DFT results

r²SCAN gives LaPdAl2Ge in I4mm, tetragonal a σ_abs/V for a small spherical nanoparticle in water at λ = 400–700 nm of 13 μm²/μm³ and a σ_abs/V for a small spherical nanoparticle in water at λ = 700–1350 nm of 4.8 μm²/μm³.
r²SCAN predicts that Hf2CuBi in P21/m has a σ_abs/V for a small spherical nanoparticle in water at λ = 400–700 nm of 12 μm²/μm³ and a σ_abs/V for a small spherical nanoparticle in water at λ = 700–1350 nm of 6.5 μm²/μm³.
r²SCAN gives Pd8AgZn2 in C2/m, monoclinic a σ_abs/V for a small spherical nanoparticle in water at λ = 400–700 nm of 19 μm²/μm³ and a σ_abs/V for a small spherical nanoparticle in water at λ = 700–1350 nm of 4.1 μm²/μm³.
r²SCAN predicts that Y2Ru2Zn2C in C2/m, monoclinic has a σ_abs/V for a small spherical nanoparticle in water at λ = 400–700 nm of 16 μm²/μm³ and a σ_abs/V for a small spherical nanoparticle in water at λ = 700–1350 nm of 6.0 μm²/μm³.
r²SCAN gives Sr2ZnAl3 in Cm a σ_abs/V for a small spherical nanoparticle in water at λ = 400–700 nm of 12 μm²/μm³ and a σ_abs/V for a small spherical nanoparticle in water at λ = 700–1350 nm of 4.6 μm²/μm³.
r²SCAN gives La2Ni in Cmcm a σ_abs/V for a small spherical nanoparticle in water at λ = 400–700 nm of 18 μm²/μm³ and a σ_abs/V for a small spherical nanoparticle in water at λ = 700–1350 nm of 4.4 μm²/μm³.
r²SCAN gives TiPt6Cu5 in Cmmm, orthorhombic a σ_abs/V for a small spherical nanoparticle in water at λ = 400–700 nm of 12 μm²/μm³ and a σ_abs/V for a small spherical nanoparticle in water at λ = 700–1350 nm of 4.1 μm²/μm³.
r²SCAN gives NiSnS in Pca21 a σ_abs/V for a small spherical nanoparticle in water at λ = 400–700 nm of 11 μm²/μm³ and a σ_abs/V for a small spherical nanoparticle in water at λ = 700–1350 nm of 2.4 μm²/μm³.
r²SCAN gives Y4Ga5Si2 in P2/m, monoclinic a σ_abs/V for a small spherical nanoparticle in water at λ = 400–700 nm of 14 μm²/μm³ and a σ_abs/V for a small spherical nanoparticle in water at λ = 700–1350 nm of 6.6 μm²/μm³.
r²SCAN gives YSc2MgIn4 in R-3m, rhombohedral a σ_abs/V for a small spherical nanoparticle in water at λ = 400–700 nm of 15 μm²/μm³ and a σ_abs/V for a small spherical nanoparticle in water at λ = 700–1350 nm of 4.7 μm²/μm³.
r2SCAN+rVV10 gives RbNa2Te2 in P2_1/m, monoclinic a σ_abs/V for a small spherical nanoparticle in water at λ = 400–700 nm of 2.9 μm²/μm³ and a σ_abs/V for a small spherical nanoparticle in water at λ = 700–1350 nm of 9.2 μm²/μm³.
r²SCAN predicts that Ti3CoN in Cmcm has a σ_abs/V for a small spherical nanoparticle in water at λ = 400–700 nm of 12 μm²/μm³ and a σ_abs/V for a small spherical nanoparticle in water at λ = 700–1350 nm of 4.4 μm²/μm³.
r²SCAN gives Ca4Sn5Ge2 in P2/m, monoclinic a σ_abs/V for a small spherical nanoparticle in water at λ = 400–700 nm of 15 μm²/μm³ and a σ_abs/V for a small spherical nanoparticle in water at λ = 700–1350 nm of 8.1 μm²/μm³.
r²SCAN gives CaAgIn4 in Cmcm, orthorhombic a σ_abs/V for a small spherical nanoparticle in water at λ = 400–700 nm of 11 μm²/μm³ and a σ_abs/V for a small spherical nanoparticle in water at λ = 700–1350 nm of 2.7 μm²/μm³.
r²SCAN gives Ba2Au7Sb in P-4m2, tetragonal a σ_abs/V for a small spherical nanoparticle in water at λ = 400–700 nm of 24 μm²/μm³ and a σ_abs/V for a small spherical nanoparticle in water at λ = 700–1350 nm of 6.2 μm²/μm³.
r²SCAN gives Zr5Ti4Ir4 in I4/m, tetragonal a σ_abs/V for a small spherical nanoparticle in water at λ = 400–700 nm of 14 μm²/μm³ and a σ_abs/V for a small spherical nanoparticle in water at λ = 700–1350 nm of 5.3 μm²/μm³.
r²SCAN gives Ca2Au12Zn5 in R-3m, rhombohedral a σ_abs/V for a small spherical nanoparticle in water at λ = 400–700 nm of 29 μm²/μm³ and a σ_abs/V for a small spherical nanoparticle in water at λ = 700–1350 nm of 2.3 μm²/μm³.
r²SCAN gives La2Au2Ga3 in C2/m, monoclinic a σ_abs/V for a small spherical nanoparticle in water at λ = 400–700 nm of 17 μm²/μm³ and a σ_abs/V for a small spherical nanoparticle in water at λ = 700–1350 nm of 5.0 μm²/μm³.
r²SCAN gives Nb4InC2P in P-6m2, hexagonal a σ_abs/V for a small spherical nanoparticle in water at λ = 400–700 nm of 11 μm²/μm³ and a σ_abs/V for a small spherical nanoparticle in water at λ = 700–1350 nm of 6.0 μm²/μm³.
r²SCAN predicts that NiPdGaAl in P4mm has a σ_abs/V for a small spherical nanoparticle in water at λ = 400–700 nm of 22 μm²/μm³ and a σ_abs/V for a small spherical nanoparticle in water at λ = 700–1350 nm of 7.7 μm²/μm³.
r²SCAN gives Sr2InSn2 in P4/mnc, tetragonal a σ_abs/V for a small spherical nanoparticle in water at λ = 400–700 nm of 16 μm²/μm³ and a σ_abs/V for a small spherical nanoparticle in water at λ = 700–1350 nm of 5.9 μm²/μm³.
r²SCAN predicts that Sc6Rh5Ga in Immm has a σ_abs/V for a small spherical nanoparticle in water at λ = 400–700 nm of 22 μm²/μm³ and a σ_abs/V for a small spherical nanoparticle in water at λ = 700–1350 nm of 5.6 μm²/μm³.
r²SCAN gives Th2U2N7 in Fd-3m, cubic a σ_abs/V for a small spherical nanoparticle in water at λ = 400–700 nm of 6.7 μm²/μm³ and a σ_abs/V for a small spherical nanoparticle in water at λ = 700–1350 nm of 5.5 μm²/μm³.
r²SCAN predicts that Ba2Ga2Al3 in C2/m, monoclinic has a σ_abs/V for a small spherical nanoparticle in water at λ = 400–700 nm of 13 μm²/μm³ and a σ_abs/V for a small spherical nanoparticle in water at λ = 700–1350 nm of 5.0 μm²/μm³.
r²SCAN predicts that Ba4Au3Bi in I4/mmm, tetragonal has a σ_abs/V for a small spherical nanoparticle in water at λ = 400–700 nm of 26 μm²/μm³ and a σ_abs/V for a small spherical nanoparticle in water at λ = 700–1350 nm of 7.0 μm²/μm³.
r²SCAN gives CaNi2Zn9 in P6/mmm, hexagonal a σ_abs/V for a small spherical nanoparticle in water at λ = 400–700 nm of 13 μm²/μm³ and a σ_abs/V for a small spherical nanoparticle in water at λ = 700–1350 nm of 4.4 μm²/μm³.
r²SCAN gives Ba3PdAg in Cmcm a σ_abs/V for a small spherical nanoparticle in water at λ = 400–700 nm of 34 μm²/μm³ and a σ_abs/V for a small spherical nanoparticle in water at λ = 700–1350 nm of 9.5 μm²/μm³.
r²SCAN predicts that VNiRuAl in F-43m, cubic has a σ_abs/V for a small spherical nanoparticle in water at λ = 400–700 nm of 8.6 μm²/μm³ and a σ_abs/V for a small spherical nanoparticle in water at λ = 700–1350 nm of 3.8 μm²/μm³.
r²SCAN predicts that Ir3Zn8 in C2/m has a σ_abs/V for a small spherical nanoparticle in water at λ = 400–700 nm of 16 μm²/μm³ and a σ_abs/V for a small spherical nanoparticle in water at λ = 700–1350 nm of 5.9 μm²/μm³.
r²SCAN predicts that ZrRh2IrB in P4/mmm, tetragonal has a σ_abs/V for a small spherical nanoparticle in water at λ = 400–700 nm of 5.9 μm²/μm³ and a σ_abs/V for a small spherical nanoparticle in water at λ = 700–1350 nm of 4.1 μm²/μm³.
r²SCAN predicts that Sc3ZrC2Se2 in P3m1, trigonal has a σ_abs/V for a small spherical nanoparticle in water at λ = 400–700 nm of 12 μm²/μm³ and a σ_abs/V for a small spherical nanoparticle in water at λ = 700–1350 nm of 3.1 μm²/μm³.
r²SCAN gives CoAl6 in Cmcm, orthorhombic a σ_abs/V for a small spherical nanoparticle in water at λ = 400–700 nm of 8.4 μm²/μm³ and a σ_abs/V for a small spherical nanoparticle in water at λ = 700–1350 nm of 2.6 μm²/μm³.